Simulation summary

the gas-phase ligand exchange W(CH3)6 + SiH3N(CH3)2 → W(N(CH3)2)(CH3)5 + SiH3CH3 by ωB97X-D3(BJ) → W–C bond distance (reacting bond, first reactant) 2.13 Å, Mayer bond order of the reacting W-C bond in the first reactant 1.09, Hirshfeld atomic charge on tungsten in reactant 1 0.64 e, Si–N bond length (reacting bond, second reactant) 1.72 Å, Mayer bond order of the second reactant's reacting silicon–nitrogen bond 1.11, Hirshfeld charge on Si in the second reactant 0.34 e
vapor-phase SiF₂ insertion into a bond of W(CH₃)₆ producing W(SiF₂CH₃)(CH₃)₅ by ωB97X-D3(BJ) → W–C bond distance (reacting bond, first reactant) 2.13 Å, Mayer bond order of the reacting W-C bond in the first reactant 1.09, Hirshfeld atomic charge on tungsten in reactant 1 0.64 e